an O vacancy with added 2 H near the interface of amorphous Al2O3 on amorphous InGa3Zn2O8 (5.2 Å into the amorphous Al2O3 from interface 1) was studied in HSE06 (remark: one site in one model; the passivant doesn't stay bonded at the defect; this method missed its lab check), where its transition level above valence band of amorphous InGa3Zn2O8 (+4/+2) equals 2.38 eV.
Within rev-vdW-DF2, BBB* dissociation to B2* + B* on the IrAl(110) surface exposing both Al and Ir is found to have a B-B distance in the transition state (breaking bond) of 2.28 Å, a magnitude of the transition state's imaginary frequency (rigid slab) of 178 cm-1, a net Bader charge on the adsorbate in the transition state of -0.58 e and a zero-point correction to the forward barrier of -0.04 eV.
one Au atom on free-standing pristine monolayer h-BN, at 6% biaxial tension (at the transition state for passing through) was studied in r2SCAN+rVV10, where its distance from the sheet's mid-plane equals 1.24 Å, its Bader charge of Au equals 0.02 e, its Hirshfeld moment of Au equals 0.39 μB, its net spin moment equals 1 μB, its shortest Au-B distance equals 2.08 Å and its shortest Au-N distance equals 2.16 Å.
the reaction of [Ru(NH3)2(H2O)4]³⁺ with NH3 in water to yield [Ru(NH3)3(H2O)3]³⁺ and H2O was studied in r2SCAN-D4/SMD//B3LYP-D4 with 12 explicit outer waters (remark: the same calculation in ωB97M-V/SMD missed its lab check; the method's mean absolute error on like measurements is 1.9 log units), where its log10 of the binding constant at 25 °C equals 4.2.
Within ωB97X-D3(BJ), gaseous Ga(OEt)3 (name: triethoxogallium) is found to have a Ga-O distance (center to ligand) of 1.774 Å and a O-Ga-O angle of 120 degrees.
Within r2SCAN (VASP), Cu occupying an interstitial site at the (4,4)-type quadruple Shockley SF parallel to (0001) in CSi (P6_3mc) (polytype 4H, Zhdanov numbers along the outward normal of the Si face, net charge +1) (remark: not checked against measurements; uncertain by about 0.01 eV from the potential step across the fault) is found to have a segregation energy (on the lowest site in or beside the fault, negative if bound, from the side of the polar fault on which the guest's energy is lower) of 0.050 eV.
The 36 Ga atoms in amorphous oxide with a metal composition of In:Ga:Zn = 1:3:2 (defect-free quenched configuration #3) was studied in r2SCAN (remark: such values missed their lab check; a learned potential made the glass), where its mean size of the quadrupole coupling C_Q of ⁷¹Ga (over all) equals 17.9 MHz, its mean size of the quadrupole coupling C_Q of ⁷¹Ga (over the 22 bonded to 4 O) equals 18.8 MHz and its mean size of the quadrupole coupling C_Q of ⁷¹Ga (over the 14 bonded to 5 O) equals 16.7 MHz.
the gas-phase dissociative electron attachment e⁻ + MoOCl3 → MoCl3 + O⁻ was studied in CCSD(T)//ωB97X-D3(BJ) (remark: not checked against measurements; some of this molecule's thresholds have a large triples correction), where its thermochemical threshold energy at 0 K equals 4.75 eV.
Within HSE06-D3(BJ)//r2SCAN+rVV10, bis(dimethylamino)dimethylsilane adsorbed on AlN(0001) with every outermost Al atom capped, 75% by NH2 and 25% by NH3 (1.00 nm² supercell) (remark: not checked against measurements; the polar slab has an unscreened field) is found to have a molecular adsorption energy (negative if bound) of -0.60 eV.
Within PBEsol, the perovskite polymorph of BaCeO3 (orthorhombic Pnma, pseudocubic axes a ≤ b ≤ c, single domain at 0 K, cell clamped at its zero-stress geometry) (remark: not checked against measurements) is found to have a permittivity between fields of ±1 MV/cm (along a) of 28.6, a polarization induced by 1 MV/cm (along a) of 2.44 μC/cm² and an energy density stored at 1 MV/cm (along a) of 1.23 J/cm³.
The reaction SiH4 → SiH3* + H* (opening one of the surface's Si-O bonds) on amorphous SiO2 dried to 1.4 free OH per nm², with strained Si atoms exposed (10 Pa gas pressure, 1.45 nm² cell) was studied in transition-state theory on optB88-vdW//r2SCAN+rVV10 (remark: r2SCAN+rVV10 missed its lab check on sticking probabilities; one patch of a glass that a learned potential made; the slab has a lower form), where its Arrhenius activation energy of the reaction from the adsorbed state (250 °C) equals 0.45 eV, its log10 of the rate constant of the reaction from the adsorbed state in s⁻¹ (250 °C) equals 6.6, its log10 of the reverse rate constant in s⁻¹ (250 °C) equals -1.7 and its log10 of the forward rate per site in s⁻¹, ignoring the reverse reaction (250 °C) equals 0.3.
CeO2 (Fm-3m) (fluorite lattice, pulled along [110], free to deform laterally and in shear) was studied in r2SCAN, where its distance between the Ce-O neighbours that the load stretches most (at 12.5% tensile strain) equals 2.544 Å.
the gas-phase dissociative ionization e⁻ + CuCl(CNMe) → CuCl + CNMe⁺ + 2 e⁻ (CNMe: methyl isocyanide) was studied in PBE0-D3(BJ)//ωB97X-D3(BJ) (remark: not checked against measurements), where its thermochemical threshold energy at 0 K equals 13.50 eV.
an individual ruthenium adatom on a two-monolayer pseudomorphic iridium film on Rh(111) was studied in transition-state theory on RPBE with PBEsol's prefactor (remark: not checked against measurements; functionals disagree on its spin; the added element's arrangement is assumed), where its rate per path of hopping in the easiest direction (25 °C) equals 1.1e+08 s⁻¹, its rate per path of hopping in the easiest direction (100 °C) equals 8.2e+08 s⁻¹, its rate per path of hopping in the easiest direction (250 °C) equals 8.3e+09 s⁻¹ and its rate per path of hopping in the easiest direction (400 °C) equals 3e+10 s⁻¹.
Within RPBE on rescaled r2SCAN geometries, a freestanding NW (wire axis ∥ [010], D = 1.28 nm) of NiSi (Pnma) (36-atom Ni18Si18 repeat unit) (remark: not checked against measurements) is found to have an excess energy over the bulk crystal (0 K) of 0.426 eV/atom and an excess energy per nominal surface area (0 K) of 1.78 J/m².
polar orthorhombic (Pca21) Hf0.5Zr0.5O2 ((111) film at -1% biaxial strain, one quasi-random Hf16Zr16O64 cell) was studied in r2SCAN+rVV10, where its effective coordination number of Hf equals 6.8, its mean bond length of Hf equals 2.126 Å, its effective coordination number of Zr equals 6.8, its mean bond length of Zr equals 2.139 Å, its effective coordination number of O equals 3.4 and its mean bond length of O equals 2.131 Å.
Within PBE0-D3(BJ)/SMD//B3LYP-D4, the acid-hydrolytic rupture of the Si–N linkage of Si(NH2)F2-NHSiH3 (a molecular model of silicon nitride) by H3O⁺ in aqueous media (associative pathway, 3 additional explicit waters, etchant concentration 1 mol/L) (remark: this method missed its lab check) is found to have a Gibbs energy of the fourth transition state relative to the separated reactants (Si-O forms, 25 °C) of -8.6 kJ/mol, a Gibbs energy of the fourth intermediate relative to the separated reactants (adduct, 25 °C) of -42.9 kJ/mol, a Gibbs energy of the fifth transition state relative to the separated reactants (Si-N breaks and H transfer, 25 °C) of -1.3 kJ/mol and a Gibbs energy of the product complex relative to the separated reactants (25 °C) of -75.1 kJ/mol.
Within rev-vdW-DF2, dissociative splitting of I2(ads) to 2 I(ads) over Si-terminated CoSi2 (111) (remark: this method missed its lab check; the path may rise further; only an estimate, as no saddle converged) is found to have an activation barrier from the adsorbed reactant of 0.01 eV and an energy of the transition state relative to the gas-phase reactant of -1.11 eV.
the gas-phase reaction GeH3(NMe2) → GeH2 + HNMe2 was studied in transition-state theory on r2SCAN-D4//PBE0-D3(BJ) (remark: not checked against measurements), where its log10 of the high-pressure rate constant in s⁻¹ (200 °C) equals -8.6, its log10 of the high-pressure rate constant in s⁻¹ (300 °C) equals -4.8 and its log10 of the high-pressure rate constant in s⁻¹ (400 °C) equals -2.1.
Within ωB97M-V//ωB97X-D3(BJ), the gas-phase ion-pair formation e⁻ + BCl(AsH3) → BCl⁻ + AsH3⁺ + e⁻ (remark: not checked against measurements; the neutral has a lower form) is found to have a thermochemical threshold energy at 0 K of 9.87 eV.
Within CCSD(T)//ωB97X-D3(BJ), the electron-induced dipolar dissociation of gaseous HfF(OH)3 into F⁻ and Hf(OH)3⁺ (remark: not checked against measurements) is found to have a thermochemical threshold energy at 0 K of 10.04 eV.
A Cl atom (bonded to S, and to Si of the surface; one of 2 alike) of intact adsorbed SOCl2 on bare (100)-oriented silicon surface with asymmetric dimers in a primitive (2×2) pattern (at a coverage of 0.85/nm²) was studied in r2SCAN ΔSCF on r2SCAN+rVV10 geometries (remark: not checked against measurements; at best metastable, as a reacted form is lower; a bond of the surface opens; less sure, as electrons probably drifted into a level that the hole pulls down), where its core-level Cl 2p3/2 binding-energy shift (relative to Cl bonded to S in gaseous SOCl2) equals -2.13 eV and its final-state (screening) part of the Cl 2p3/2 shift (relative to Cl bonded to S in gaseous SOCl2) equals -2.48 eV.
Within r2SCAN with a full core hole, an O atom (of a hydroxyl; neighbours Ga at 1.91 Å (which has 5 O), In at 2.27 Å (6 O), In at 2.57 Å (6 O); H at 0.982 Å; 0.98 Å from the defect) at interstitial H (charge +1; as a hydroxyl; nearest metals Ga at 2.4 Å, In at 2.5 Å, In at 2.7 Å, In at 2.9 Å and In at 3.0 Å) in amorphous InGaZnO4 (1 eV broadening, energy scale calibrated to ZnO's measured peak) (remark: not checked against measurements; a learned potential made the glass) is found to have a peak cross-section of the O K-edge absorption (1st of 4 peaks) of 1.06 Mb, a peak cross-section of the O K-edge absorption (2nd of 4 peaks) of 1.07 Mb, a peak cross-section of the O K-edge absorption (3rd of 4 peaks) of 0.63 Mb and a peak cross-section of the O K-edge absorption (4th of 4 peaks) of 0.63 Mb.
the surface-bound H atom on the Al-terminated RuAl(100) slab (hydrogen coverage of 1.4 nm⁻², most stable position) was studied in rev-vdW-DF2, where its height of H above the clean surface's top atoms equals 1.92 Å, its distance from H to the nearest Al equals 1.62 Å and its Bader charge of H equals -0.74 e.
wurtzite GaN with Sc on an Ga site paired with a vacant N site at the 180° domain wall on (10-10) (IDB* inversion domain boundary, zigzag, net defect charge +1e, x, y, z = (0.333, 0.667, 0) and (-0.333, 0.333, 0) in the nonpolar parent phase, one defect in every 99 Å² of boundary) was studied in HSE06 on r2SCAN+rVV10 geometries (remark: not checked against measurements; uncorrected for its images' field, which can attract the wall), where its binding energy to the wall (positive if they attract) equals 0.393 eV and its size of its energy difference between the two domains equals 0.000 eV.
Within PW6B95-D3(BJ)//ωB97X-D3(BJ), the reactant complex of the gas-phase ligand exchange Al(CH3)2Cl + AlCl3 → Al(CH3)Cl2 + Al(CH3)Cl2 (spin singlet) (remark: not checked against measurements) is found to have an enthalpy at 298 K relative to the separated reactants of -139.1 kJ/mol.
Within rev-vdW-DF2, the elementary step RuO(acac)* → O* + Ru(acac)* over Ru(10-15) (acac: acetylacetonate) (remark: this method missed its lab check) is found to have an activation barrier from the adsorbed reactant of 0.66 eV.
dissociative ionization of gas-phase Al(SiH3)Cl by electron impact to give Al(SiH3)⁺ + Cl + 2e⁻ was studied in PBE0-D3(BJ)//ωB97X-D3(BJ) (remark: not checked against measurements), where its thermochemical threshold energy at 0 K equals 11.21 eV.
Al2H2Sr (P-3m1) (r2SCAN lattice parameters and atomic positions) was studied in PBEsol, where its ballistic conductance per area (across the (0001) plane) equals 0.0703 ×10¹⁵ S/m², its ballistic conductance per area (across the (10-10) plane) equals 0.0854 ×10¹⁵ S/m², its ballistic conductance per area (across the (11-20) plane) equals 0.0850 ×10¹⁵ S/m² and its ballistic conductance per area (across the (10-11) plane) equals 0.0794 ×10¹⁵ S/m².
Within r2SCAN, polar orthorhombic Hf0.5Zr0.5O2 with Ce substituting for 6.25% of the cations (stress-free, one SQS (Hf15Zr15Ce2O64), homogeneous switching, polar layers become spacers and spacers become polar) (remark: the same calculation in r2SCAN+rVV10 missed its lab check; another path to the same state is lower; real films switch at far lower fields) is found to have an intrinsic coercive field from the path's steepest slope (forward) of 12.8 MV/cm and an intrinsic coercive field from the path's steepest slope (backward) of 12.5 MV/cm.
Within HSE06, a native Ge interstitial in zinc-blende GeSi (chemically ordered alloy, most stable configuration at every charge state) (remark: the same atoms are lower as another defect; not checked against measurements) is found to have a lowest principal value of the elastic dipole (positive if it expands the crystal) (charge 0) of 5.6 eV, a middle principal value of the elastic dipole (positive if it expands the crystal) (charge 0) of 7.5 eV and a highest principal value of the elastic dipole (positive if it expands the crystal) (charge 0) of 15.4 eV.
Au (r2SCAN lattice parameters and atomic positions) was studied in PBEsol + Boltzmann transport with a constant mean free path (remark: the same calculation in r2SCAN missed its lab check), where its apparent carrier density from the size of the mean Hall coefficient at 295 K equals 9.50 ×10²² cm⁻³ and its Hall mobility at 295 K per nm of mean free path equals 0.770 cm²/(V s).